DFT results

Calculations on the reactant complex of the gas-phase reaction Ru(cyclo[CHCHCHCHN])(EtCp) + Si(OH)3(Si(OH)3) → Ru(cyclo[CHCHCHCHN])(Si(OH)3) + Si(OH)3(cyclo[C(CH2CH3)CHCHCHCH]) (singlet; second reactant: a molecular model of an oxygen vacancy, which is an Si-Si bond; surface modeled: silica) with ωB97M-V//ωB97X-D3(BJ) (remark: not checked against measurements) yield a relative enthalpy at 298 K (vs. separated reactants) of -53.4 kJ mol⁻¹. Calculations on a reaction intermediate of NbF5 + Ga(CH3)3 → Nb(CH3)F4 + Ga(CH3)2F (ligand exchange, gas phase) (singlet, with both the old and the new bonds) with PBE0-D3(BJ)//ωB97X-D3(BJ) (remark: not checked against measurements) yield a relative enthalpy at 298 K (vs. separated reactants) of -43.7 kJ mol⁻¹. Calculations on the reactant complex of the gas-phase protolysis ZnCl2 + (CH3)3CNH2 → Zn((CH3)3CNH)Cl + HCl (singlet) with r²SCAN-D4//ωB97X-D3(BJ) (remark: not checked against measurements) yield a relative enthalpy at 298 K (vs. separated reactants) of -114.5 kJ mol⁻¹. Calculations on an intermediate of the gas-phase ligand exchange Nb((CH3)3CN)(N(CH3)2)3 + AlH(CH3)2 → NbH((CH3)3CN)(N(CH3)2)2 + Al(N(CH3)2)(CH3)2 (singlet, with both the old and the new bonds) with PBE0-D3(BJ)//ωB97X-D3(BJ) (remark: not checked against measurements) yield a relative enthalpy at 298 K (vs. separated reactants) of -152.9 kJ mol⁻¹. Calculations on the encounter complex in the gas-phase protolytic reaction of Ta(CH3O)3(NH2)2 with NH3 yielding Ta(CH3O)2(NH2)3 and CH3OH (singlet) with r²SCAN-D4//ωB97X-D3(BJ) (remark: not checked against measurements) yield a relative enthalpy at 298 K (vs. separated reactants) of -38.2 kJ mol⁻¹. With PBE0-D3(BJ)//ωB97X-D3(BJ), we obtain for the reactant complex of the gas-phase abstraction TiCpCl3 + SiCl3 → TiCpCl2 + SiCl4 (doublet) (remark: not checked against measurements) a relative enthalpy at 298 K (vs. separated reactants) of -22.7 kJ mol⁻¹. Calculations on the reactant complex of the gas-phase ligand exchange Rh(Me-amd)(CO)2 + AlCl3 → RhCl(CO)2 + Al(Me-amd)Cl2 (singlet; Me-amd: N,N'-dimethylacetamidinate) with PW6B95-D3(BJ)//ωB97X-D3(BJ) (remark: not checked against measurements) yield a relative enthalpy at 298 K (vs. separated reactants) of -173.3 kJ mol⁻¹. With PBE0-D3(BJ)//ωB97X-D3(BJ), we obtain for the product complex of the gas-phase ligand exchange RhHCl2 + AlH3 → RhH2Cl + AlH2Cl (triplet) (remark: not checked against measurements) a relative enthalpy at 298 K (vs. separated reactants) of -226.3 kJ mol⁻¹. With ωB97M-V//ωB97X-D3(BJ), we obtain for the reactant complex of the gas-phase protolysis RhF6 + (CH3)2NNH2 → Rh(CH3N(CH3)NH)F5 + HF (quartet) (remark: not checked against measurements) a relative enthalpy at 298 K (vs. separated reactants) of -361.5 kJ mol⁻¹. With ωB97M-V//ωB97X-D3(BJ), we obtain for the product complex of the gas-phase protolysis Rh(EtCp)(chd) + CH3OH → Rh(CH3O)(chd) + EtCpH (singlet; EtCpH: 1-ethylcyclopentadiene, chd: 1,3-cyclohexadiene) (remark: not checked against measurements) a relative enthalpy at 298 K (vs. separated reactants) of 94.5 kJ mol⁻¹. With r²SCAN-D4//ωB97X-D3(BJ), we obtain for the product complex for the gas-phase ligand-exchange reaction AlF3 + In(CH3)3 → Al(CH3)F2 + In(CH3)2F (singlet) (remark: not checked against measurements) a relative enthalpy at 298 K (vs. separated reactants) of -188.3 kJ mol⁻¹. Calculations on the reactant complex of the gas-phase ligand exchange SiH(N(CH3)2)3 + AlCl3 → SiHCl(N(CH3)2)2 + Al(N(CH3)2)Cl2 (singlet) with PBE0-D3(BJ)//ωB97X-D3(BJ) (remark: not checked against measurements) yield a relative enthalpy at 298 K (vs. separated reactants) of -151.2 kJ mol⁻¹. With r²SCAN-D4//ωB97X-D3(BJ), we obtain for an intermediate of the gas-phase ligand exchange Co(acac)2 + SiH2I2 → Co(acac)I + SiH2IOC(CH3)(CHC(CH3)(O)) (quartet, with both the old and the new bonds; acac: acetylacetonate) (remark: not checked against measurements) a relative enthalpy at 298 K (vs. separated reactants) of 5.4 kJ mol⁻¹. Calculations on the reactant complex of the gas-phase abstraction Ni(tmeda)Cl2 + O → Ni(CH3N(CH2)CH2CH2N(CH3)CH3)Cl2 + OH (triplet; tmeda: tetramethylethylenediamine) with r²SCAN-D4//ωB97X-D3(BJ) (remark: not checked against measurements; spin-contaminated) yield a relative enthalpy at 298 K (vs. separated reactants) of -164.5 kJ mol⁻¹. Calculations on the product complex of the gas-phase protolysis Rh(CH2CHCHCH2)Cp + PH3 → Rh(CH2CHCHCH2)(PH2) + CpH (singlet) with PBE0-D3(BJ)//ωB97X-D3(BJ) (remark: not checked against measurements) yield a relative enthalpy at 298 K (vs. separated reactants) of 18.6 kJ mol⁻¹. Calculations on the reactant complex of the gas-phase ligand exchange Cu(P(CH3)3)(acac) + SiH3N(CH3)2 → Cu(N(CH3)2)(P(CH3)3) + SiH3OC(CH3)(CHC(CH3)(O)) (singlet; acac: acetylacetonate) with PW6B95-D3(BJ)//ωB97X-D3(BJ) (remark: not checked against measurements) yield a relative enthalpy at 298 K (vs. separated reactants) of -40.0 kJ mol⁻¹. Calculations on the reactant complex of the gas-phase reaction Ru(acac)2(CO)2 + C6H5OH → Ru(OC6H5)(acac)(CO)2 + Hacac (singlet; second reactant: a molecular model of a phenolic hydroxyl; surface modeled: an oxidised carbon mask, or a resist; Hacac: acetylacetone (enol), acac: acetylacetonate) with PW6B95-D3(BJ)//ωB97X-D3(BJ) (remark: not checked against measurements) yield a relative enthalpy at 298 K (vs. separated reactants) of -44.3 kJ mol⁻¹. Calculations on the pre-reaction adduct in the vapor-phase ligand substitution PtF6 + SiH3N(CH3)2 → Pt(N(CH3)2)F5 + SiH3F (triplet) with PBE0-D3(BJ)//ωB97X-D3(BJ) (remark: not checked against measurements; strong spin-orbit coupling is left out) yield a relative enthalpy at 298 K (vs. separated reactants) of -246.9 kJ mol⁻¹. With PBE0-D3(BJ)//ωB97X-D3(BJ), we obtain for the complex of Co(SiCl3)(CO)3 with SiCl3CH2CHCH2 resulting from gas-phase silyl group transfer between Co(CH2CHCH2)(CO)3 and Si2Cl6 (singlet) (remark: not checked against measurements) a relative enthalpy at 298 K (vs. separated reactants) of -103.2 kJ mol⁻¹. Calculations on the reactant complex of the gas-phase abstraction Ru(C6H6)(chd) + O → Ru(cyclo[CH2CHCHCHCHCH])(C6H6) + OH (triplet; chd: 1,3-cyclohexadiene) with r²SCAN-D4//ωB97X-D3(BJ) (ωB97X-V for some structures) (remark: not checked against measurements) yield a relative enthalpy at 298 K (vs. separated reactants) of -250.3 kJ mol⁻¹. Calculations on the pre-reaction complex for the gas-phase abstraction reaction AlH(CH3)2 + Br → AlH(CH2)(CH3) + HBr (doublet) with PBE0-D3(BJ)//ωB97X-D3(BJ) (remark: not checked against measurements) yield a relative enthalpy at 298 K (vs. separated reactants) of -136.8 kJ mol⁻¹. Calculations on the encounter complex in the gas-phase protolytic reaction of TiCl4 with CH3CH2OH yielding Ti(CH3CH2O)Cl3 and HCl (singlet) with ωB97M-V//ωB97X-D3(BJ) (remark: not checked against measurements) yield a relative enthalpy at 298 K (vs. separated reactants) of -51.3 kJ mol⁻¹. With ωB97M-V//ωB97X-D3(BJ), we obtain for the reactant complex of the oxidative addition Rh(Me-amd)(CO) + HI → RhH(Me-amd)I(CO) in the gas phase (singlet; Me-amd: N,N'-dimethylacetamidinate) (remark: not checked against measurements) a relative enthalpy at 298 K (vs. separated reactants) of -84.6 kJ mol⁻¹. With r²SCAN-D4//ωB97X-D3(BJ), we obtain for the reactant complex of the gas-phase protolysis Hf(NH2)2Cl2 + NH3 → Hf(NH2)3Cl + HCl (singlet) (remark: not checked against measurements) a relative enthalpy at 298 K (vs. separated reactants) of -79.8 kJ mol⁻¹.